Calculated properties

Calculations on Zr8O2N3 (space group C2/m) with linear response in r2SCAN yield a λ of 0.56.

Calculations on SrMo2O2(P2O7)2 (space group P21/c) with HSE06 yield a calculated smallest direct gap of 3.20 eV and a calculated SOC-corrected band gap of 3.20 eV.

With a learned potential, at 300 K with vibrations, on a structure that the potential relaxed and DFT didn't, we obtain for GaTi4N3 (space group P63/mmc) a mean atomic volume at T = 300 K from a machine-learned force field with lattice vibrations of 11.21 A^3/atom.

With r2SCAN+rVV10, we obtain for Ga2BiAs (space group I-42d) a r2SCAN BTE mean free path Λ50 at 50% thermal conductivity accumulation at 300 K of 307.6 nm and a relative weight of four-phonon processes in the scattering of heat-conducting phonons at 300 K (r2SCAN Boltzmann transport) of 10.1 %.

With r2SCAN, from the optical spectrum, we obtain for ScPdZn (space group Cmcm) a Drude plasma frequency of 4.91 eV.

With HSE06, we obtain for Dy2O2(CN2) (space group P-3m1) (remark: 4f levels left out) a calculated band-gap energy of 5.2 eV.

With r2SCAN+rVV10, we obtain for CaY2Pd3Al3 (space group Amm2) a volumetric mass density of 5.77 g/cm³, an energy relative to the most stable decomposition products of 36 meV atom⁻¹, an atomization energy per atom of 4.76 eV per atom and a density of states at the Fermi level of 0.58 per eV per atom.

With strained cells' stresses (r2SCAN+rVV10), we obtain for CaIr2P2 (space group P3221) a longitudinal (P-wave) modulus fed into AMSET of 229 GPa.